{"compound": "Ba₂PdSn₆", "space_group": "P-3m1, no. 164", "system": "(10-10) surface, thickness t = 5.9 Å", "method": "r2SCAN+SOC", "surface energy [J/m²]": 0.4}
{"compound": "Pt4Ag", "space_group": "I4/m", "system": "(100) surface, 9.4 Å film", "method": "HSE06", "remark": "doubtful: it includes the strain energy of another functional's geometry", "surface energy [J/m²]": 1.9}
{"compound": "K2NaZnF6", "space_group": "Fm-3m", "system": "(110) surface, 5.9 Å film", "method": "HSE06", "remark": "doubtful: it includes the strain energy of another functional's geometry", "surface energy [J/m²]": 0.4}
{"compound": "MoPt3", "space_group": "Pmmm", "system": "(110) surface, 6.8 Å film", "method": "r2SCAN", "surface energy [J/m²]": 2.0}
{"compound": "Pd₅Au₂Zn₂", "space_group": "C2/m, no. 12", "system": "(010) surface, thickness t = 6.0 Å", "method": "PBEsol", "surface energy [J/m²]": 1.7}
{"compound": "PdCu₅Zn₆", "space_group": "Cmmm, no. 65", "system": "(010) surface, thickness t = 17.2 Å", "method": "PET-MAD-S 1.6 (machine-learned potential)", "surface energy [J/m²]": 1.5}
{"compound": "TaH₂", "space_group": "Fm-3m, no. 225", "system": "(111) surface, thickness t = 20.8 Å", "method": "PBEsol", "surface energy [J/m²]": 1.2}
{"compound": "CuIrS₂", "space_group": "C2/m, no. 12", "system": "(100) surface, thickness t = 17.5 Å", "method": "PET-OMAD-S (machine-learned potential)", "surface energy [J/m²]": 1.0}
{"compound": "RbCuFCl2", "space_group": "I4/mcm", "system": "(100) surface, 10.9 Å film", "method": "r2SCAN", "surface energy [J/m²]": 0.2}
{"compound": "ordered Cd₀.₅Hg₀.₅S₀.₂₅Te₀.₇₅", "space_group": "R3m, no. 160", "system": "(11-20) surface, thickness t = 9.0 Å", "method": "HSE06", "remark": "doubtful: it includes the strain energy of another functional's geometry", "surface energy [J/m²]": 0.1}
{"compound": "YScAuAg", "space_group": "F-43m, no. 216", "system": "(110) surface, thickness t = 9.8 Å", "method": "PET-MAD-S 1.6 (machine-learned potential)", "surface energy [J/m²]": 1.1}
{"compound": "ordered AlP₀.₅As₀.₂₅Sb₀.₂₅", "space_group": "P3m1, no. 156", "system": "(11-20) surface, thickness t = 10.0 Å", "method": "MACE-MPA-0 (machine-learned potential)", "surface energy [J/m²]": 0.5}
{"compound": "AgCu₉", "space_group": "P4/m, no. 83", "system": "(101) surface, thickness t = 12.2 Å", "method": "HSE06", "remark": "doubtful: it includes the strain energy of another functional's geometry", "surface energy [J/m²]": 1.4}
{"compound": "VCo₂NiSi₅", "space_group": "Imm2, no. 44", "system": "(100) surface, thickness t = 7.5 Å", "method": "LDA", "remark": "doubtful: it includes the strain energy of another functional's geometry", "surface energy [J/m²]": 2.3}
{"compound": "NiAuSn₂", "space_group": "Pmmn, no. 59", "system": "(100) surface, thickness t = 7.7 Å", "method": "HSE06", "remark": "doubtful: it includes the strain energy of another functional's geometry", "surface energy [J/m²]": 0.7}
{"compound": "CaBi", "space_group": "P4/mmm, no. 123", "system": "(110) surface, thickness t = 13.1 Å", "method": "PET-MAD-S 1.6 (machine-learned potential)", "surface energy [J/m²]": 0.5}